Calculated properties

## SnSiO4 in C2221, -1% biaxial strain in the (001) plane
DFT (PBEsol) results
longest distance from O to its first shell of neighbours: 1.646 Å

## yttrium scandium niobium oxide (Y2ScNbO7) in Cm, +2.4% (010) biaxial strain
DFT (PBE) results
longest distance from O to its first shell of neighbours: 2.391 Å
strain normal to the (010) plane: -3.005 %

## strontium calcium cobalt oxide (SrCaCo2O5) in Pmmm, -0.8% (001) biaxial strain
DFT (PBEsol) results
longest distance from O to its first shell of neighbours: 1.996 Å
strain normal to the (001) plane: 0.538 %

## Mn5SbO12 in C2/m, +2.4% (001) biaxial strain
PBE+D3(BJ) results
longest distance from O to its first shell of neighbours: 2.055 Å
strain normal to the (001) plane: -2.169 %

## TiSi2O6 in C2, -2% (001) biaxial strain
DFT (PBE) results
longest distance from O to its first shell of neighbours: 1.812 Å
strain normal to the (001) plane: 0.377 %

## ordered Ge0.5Si0.5O2 in Cmmm, -2.4% [100] uniaxial strain
DFT (PBE) results
longest distance from O to its first shell of neighbours: 1.943 Å
mean transverse strain: 0.314 %

## Pb2OFCl in Cmme, +1.6% biaxial strain in the (001) plane
DFT (PBE) results
longest distance from O to its first shell of neighbours: 2.348 Å
strain normal to the (001) plane: -0.740 %

## ordered Hf0.25Zr0.75O2 in Amm2, +1.5% (001) biaxial strain
DFT (PBEsol) results
longest distance from O to its first shell of neighbours: 2.631 Å
strain normal to the (001) plane: -0.580 %

## Li3VO4 in Pnma, -3% uniaxial strain along [001]
DFT (r2SCAN) results
longest distance from O to its first shell of neighbours: 1.930 Å
mean transverse strain: 0.767 %

## TiO2-II in Pbcn, +1.5% (010) biaxial strain
DFT (PBE) results
longest distance from O to its first shell of neighbours: 2.119 Å
strain normal to the (010) plane: -1.465 %

## orthorhombic tridymite (SiO2) in C222_1, -0.8% [100] uniaxial strain
DFT (PBE) results
longest distance from O to its first shell of neighbours: 1.626 Å
mean transverse strain: -0.089 %

## HfZrO4 in Pc, +1% biaxial strain in the (100) plane
DFT-LDA results
longest distance from O to its first shell of neighbours: 2.243 Å
strain normal to the (100) plane: -0.780 %